Computed values

According to r²SCAN+U+rVV10, Cs<sub>2</sub>LiCu<sub>2</sub>Br<sub>6</sub> (C2/m, monoclinic) has a Li quadrupolar coupling constant C<sub>Q</sub> (absolute value) of 0.061 MHz, a position of the highest-frequency peak in the lithium NQR spectrum of 0.031 MHz, an EFG V<sub>zz</sub> (Cu) of 9.19 ×10²¹ V/m², an asymmetry parameter of the electric field gradient at Cu of 0.40, a Cu quadrupolar coupling constant C<sub>Q</sub> (absolute value) of 48.9 MHz and a position of the highest-frequency peak in the copper NQR spectrum of 25.1 MHz. At the r2SCAN meta-GGA level, Cu<sub>3</sub>ZnGa (Cmcm, orthorhombic) shows a Ga quadrupolar coupling constant C<sub>Q</sub> (absolute value) of 16.5 MHz and a position of the highest-frequency peak in the gallium NQR spectrum of 8.33 MHz. According to r2SCAN meta-GGA, CrPd<sub>14</sub>Bi (P4/mmm, tetragonal) has a Bi quadrupolar coupling constant C<sub>Q</sub> (absolute value) of 54.5 MHz and a position of the highest-frequency peak in the bismuth NQR spectrum of 9.09 MHz. According to r²SCAN+rVV10, C11H17Br2InN4OS (P-1) has an O quadrupolar coupling constant C<sub>Q</sub> (absolute value) of 10.8 MHz, a position of the highest-frequency peak in the oxygen NQR spectrum of 2.98 MHz, an EFG V<sub>zz</sub> (S) of 18.4 ×10²¹ V/m², an asymmetry parameter of the electric field gradient at S of 0.39, a S quadrupolar coupling constant C<sub>Q</sub> (absolute value) of 30.8 MHz and a position of the highest-frequency peak in the sulfur NQR spectrum of 15.8 MHz.